{"formula": "Ti3VC4", "sg": "Pm-3m", "xc": "r2SCAN", "formation energy [eV/atom]": -0.8}
{"formula": "YSc2Cu6Al3", "sg": "C2/m, monoclinic", "xc": "r2SCAN", "bulk modulus [GPa]": 112}
{"formula": "Ba2SrIrO6", "sg": "C2/m, monoclinic", "xc": "HSE06", "computed least direct gap [eV]": 1.97}
{"formula": "Ba3NiO4", "sg": "R-3c", "xc": "r2SCAN", "shear modulus [GPa]": 36, "Young's modulus [GPa]": 94}
{"formula": "YFe15InSi15O48", "sg": "P1, triclinic", "xc": "r2SCAN+U", "formation energy [eV/atom]": -2.5}
{"formula": "Mg5Cr7O16", "sg": "C222_1, orthorhombic", "xc": "r2SCAN+U", "bulk modulus [GPa]": 183}
{"formula": "Li3Ti3Ta5Co8Si8", "sg": "Amm2, orthorhombic", "xc": "r2SCAN", "bulk modulus [GPa]": 193}
{"formula": "ε-bismuth oxide", "xc": "HSE06", "computed band gap [eV]": 3.3, "observed": "Bi2O3 (P21/c): band gap = 2.8 eV (approximate)"}
{"formula": "CoNiSi4", "sg": "P4/mmm", "xc": "r2SCAN", "volume [Å³/atom]": 13}
{"formula": "In3Zr6N4", "sg": "P-6m2", "xc": "r2SCAN", "volume [Å³/atom]": 16}
{"formula": "Hf4Zr3SbO16", "sg": "P1", "xc": "r2SCAN", "volume [Å³/atom]": 12}
{"formula": "chalcopyrite-ordered InGaAs2", "xc": "HSE06 with spin-orbit coupling", "computed band gap [eV]": 0.8, "observed": "Ga0.5In0.5As (alloy, F-43m): band gap = 0.81 eV"}
{"formula": "CuAu-ordered GaAlAs2", "sg": "P-4m2", "xc": "HSE06", "computed least direct gap [eV]": 1.88, "density [g/cm³]": 4.46, "energy above competing phases [meV/atom]": 4}
{"formula": "Hf2Ta4C5", "sg": "C2/m", "case": "dilute Cu solute", "xc": "r2SCAN", "heat of solution of Cu [eV]": 3.62, "heat of solution of Cu at saturation [eV]": 3.62, "change of volume by one atom of Cu [Å³]": 8.6, "excess of the heat at saturation over that from the element [eV]": 0.00}
{"formula": "BeSiO3", "sg": "Ibam, orthorhombic", "xc": "r2SCAN", "net magnetic moment [μB/atom]": 0.0}
{"formula": "PbHgS2", "sg": "R-3m, rhombohedral", "xc": "r2SCAN+rVV10", "volume [Å³/atom]": 23}
{"formula": "Ca3CrN3", "sg": "P63/m", "case": "(0001) surface, no spin", "xc": "r2SCAN", "surface energy [J/m2]": 0.8}
{"formula": "Ga2Te3", "sg": "Imm2", "xc": "r2SCAN", "net magnetic moment [μB/atom]": 0.0}
{"formula": "Zn2Mo3O8", "sg": "P63mc", "xc": "the study of doping limits (r2SCAN, against HSE06's band edges)", "p-type doping limit above the valence-band top [eV]": 0.73, "n-type doping limit below the conduction-band bottom [eV]": -0.07}
{"formula": "Sc6Hf2Zr", "sg": "Amm2", "xc": "PBEsol", "formation energy [eV/atom]": 0.0}
{"formula": "Sc2AlTe", "sg": "Cmcm, orthorhombic", "xc": "r2SCAN", "formation energy [eV/atom]": -0.9}
{"formula": "GaTaMo2Te3", "sg": "P2_1/m, monoclinic", "xc": "r2SCANh", "formation energy [eV/atom]": -0.3}
{"formula": "LiHfGeTaO6", "sg": "R3m, rhombohedral", "xc": "r2SCAN", "net magnetic moment [μB/atom]": 0.0}
{"formula": "Ti2BC", "sg": "P2_1/m, monoclinic", "xc": "r2SCAN", "formation energy [eV/atom]": -1.0}